gas-phase dissociative electron attachment e⁻ + AsH2(NEt2) → AsH(NEt2)⁻ + H
functional: ωB97M-V//ωB97X-D3(BJ)
remark: not checked against measurements
thermochemical threshold at 0 K: 1.85 eV

gas-phase dissociative ionization e⁻ + 4-NCC6H4NH2 → C7H4N (SMILES N#Cc1cc[c]cc1) + NH2⁺ + 2 e⁻, parent molecule: 4-aminobenzonitrile
functional: PBE0-D3(BJ)//ωB97X-D3(BJ)
thermochemical threshold at 0 K: 15.62 eV

dissociative electron attachment to gas-phase SiOI₂ yielding I⁻ and SiOI
functional: PBE0-D3(BJ)//ωB97X-D3(BJ)
remark: not checked against measurements
thermochemical threshold at 0 K: -0.25 eV

electron-induced cleavage of a free Mo(C₂H₄)(CO)₂ molecule into neutral Mo(CO)₂, the C₂H₄⁺ fragment ion and 2 outgoing electrons
functional: CCSD(T)//ωB97X-D3(BJ)
remark: not checked against measurements; some of this molecule's thresholds have a large triples correction; a ground state's spin is unsure
thermochemical threshold at 0 K: 12.45 eV